Computed values

Q: What does r²SCAN give for TiRuNi3Ga3 (#38)?
A: The formation energy from the elements is -0.5 eV atom⁻¹.

Q: What does r²SCAN give for GaAlBAs3 (#8)?
A: The formation energy from the elements is -0.3 eV atom⁻¹.

Task: estimate the LDA result for Ir2CoNiAl4 (#123) (remark: doubtful: it includes the strain energy of another functional's geometry).
Answer: formation energy from the elements -0.8 eV atom⁻¹

Q: What does PBEsol give for Na2LaSbTe3S (Pm)?
A: The formation energy from the elements is -1.0 eV atom⁻¹.